Q: What does r2SCAN+rVV10 give for Nd3AlBr3 [Pm-3m] (remark: 4f moments left out)?
A: The net magnetic moment μ is 0.00 Bohr magnetons per atom.

Q: What does r2SCAN+rVV10 give for YScSb2 [R-3m]?
A: The volumetric mass density is 5.73 g cm⁻³, the E_hull (compound itself excluded from the hull) is 10 meV/atom, the cohesive energy E_c is 4.78 eV atom⁻¹ and the electronic DOS g(E_F) is 0.13 per eV per atom.

Task: estimate the r2SCAN+rVV10 result for YTeF [P-6m2].
Answer: bulk modulus B 87 GPa

Task: estimate the r²SCAN result for stetindite (CeSiO₄).
Answer: electronic contribution to the dielectric constant from r2SCAN 5.19